First-principles data

1. Rh2B, thin film exposing the (001) face, roughly 8 Å in thickness, outermost Rh sites occupied by Au: optB88-vdW work function 5.4 eV
2. ZrRuAl (space group #189), (10-10) slab, 8.4 Å thick layer: r²SCAN work function 3.8 eV
3. Bi5SbS3Te6, As_{Te} (site 2 of 6) in a sheet, 1 out of 12: PBEsol+D3(BJ) (remark: doubtful) work function 5.0 eV
4. Ti3Sn (space group I4/mmm), (100) surface, 8.0 Å film: r2SCAN+D3(BJ) work function 4.1 eV